Simulation summary

Stillinger-Weber (force field) run on Hg5Zn3S7Se in P3m1, -1.5% biaxial strain in the (11-20) plane finished: elastic strain energy = 3.895 meV per atom, average in-plane normal stress (+ tensile, − compressive) = -1.796 GPa